We ran DFT-r2SCAN on Bi2O(SeO4)2 (C2/m) and found that its bulk modulus is 33 GPa.
When FN3Sr (P-6m2) is calculated with PBE0, the net magnetic moment is 0.00 μB per atom.